| Formula | Symmetry | System | Method | Result |
|---|---|---|---|---|
| InGe₃N₃ | P2₁/m, no. 11 | - | r2SCAN | E_f -0.05 eV per atom |
| Ga₁₅Ni₂₆Ta₃₇ | C2/m, no. 12 | spin-unpolarized | r2SCAN | E_f -0.34 eV per atom |
| BiGaMn₂ | P4/nmm, no. 129 | (001) facet | r2SCAN | γ_surf 0.12 J/m² |
| TiGaInO₅ | Pnma, no. 62 | - | r2SCAN | V/N 11.1 Å3/atom |